formula, symmetry, theory, result
Rh2AuZn8, C2/m, DFT (r2SCAN), average volume per atom 14.2 Å3/atom
triclinic MgV₆O₅F₁₉, P1, hybrid DFT (HSE06), calculated band gap E_g 2.73 eV